Calculated properties

With HSE06 hybrid DFT, we obtain for Al2Ge2O7 [C2/c] a calculated band gap of 5.69 eV.
Calculations on a (310) slab of Ta3Al [Pm-3n] with r2SCAN meta-GGA yield a surface energy of 2.48 J/m².
With HSE06+D3, we obtain for CaPbI4 [C2/m] a formation energy of -1.25 eV per atom.
With r2SCAN+rVV10, we obtain for PtGa15Se40 [P1] a bulk modulus of 19 GPa.
With r2SCAN, against HSE06's band edges, we obtain for Ga on P's site in β-CdP2 [P43212] a defect's donor level, below the conduction-band bottom of 1.68 eV, a defect's acceptor level, above the valence-band top of 1.21 eV, a defect's deepest level, from the nearer band edge of 0.93 eV, a peak of the defect's emission of 1.03 eV and a defect's classical barrier to capture of 1.46 eV.
With r2SCAN meta-GGA, we obtain for Li4Cu3Mn3Sn2O16 [C2/m] a density of 4.98 g/cm³, an energy above competing phases of 57 meV/atom, a cohesive energy of 4.54 eV/atom and a states at Fermi level of 0.11 per eV per atom.
With r2SCAN+rVV10, we obtain for MgCdS2 [R-3m] a volume of 18.8 Å³ per atom.
Calculations on BiZrO4 [P2/c] with r2SCAN meta-GGA yield a volume of 13.7 Å³ per atom.
With r2SCAN+rVV10, we obtain for CuMg2AlSe4 [I-4] a formation energy of -1.08 eV per atom.
Calculations on a (111) slab of Sr4GaSb [Pnma] with r2SCAN+rVV10 yield a surface energy of 0.67 J/m².
Calculations on NbGe2 [P6222] with r2SCAN meta-GGA yield a mean energy of a set of vacancies of 1.48 eV.
With r2SCAN meta-GGA, we obtain for a (105) slab of CaZnBi2 [I4/mmm] (remark: on the Bi side of (105), next to Bi and Ca) a barrier to splitting adsorbed H2 in r2SCAN of 0.77 eV, a barrier to splitting gaseous H2 in r2SCAN of 0.649 eV, an energy of H2's fragments side by side in r2SCAN of 0.42 eV and a transition-state energy for splitting H2 in r2SCAN of 0.65 eV.
With r2SCAN meta-GGA, we obtain for NaLiCdO2 [P3m1] a shear modulus of 27 GPa and a Young's modulus of 73 GPa.
With r2SCAN meta-GGA, we obtain for the (11-2) surface of Cs12Hg12InSb11Se36 [Cm] (remark: perhaps lowered by a distortion) a surface energy of 0.20 J/m².
Calculations on a (10-1) slab of PbCuAsO4 [P-1] with r2SCAN+rVV10 yield a surface energy of 0.50 J/m².
Calculations on a (11-20) slab of Cd2GeO4 [R-3] with r2SCAN meta-GGA yield a surface energy of 0.74 J/m².